Compound; Space group; System; Theory; H − H(Pmma) [meV atom⁻¹]
orthorhombic LaHfNO₂; Imma; at 2.5 gigapascals; PET-OMat-S+D3(BJ) (machine-learned potential); -86.50